Computed values

| formula | symmetry | functional | result |
|---|---|---|---|
| AsSeSi | C2/m | r2SCAN+rVV10 | formation energy from the elements -0.3 eV/atom |
| AgCs₃F₆ | I4/mmm | r2SCAN | magnetization M 0.0 Bohr magnetons per atom |
| Ag₂CdS₄Si(010) | Pc | r2SCAN+rVV10 | surface energy σ 0.4 J m-2 |
| Al₄B₆O₁₅ | R3 | r2SCAN | average volume per atom 10 A^3/atom |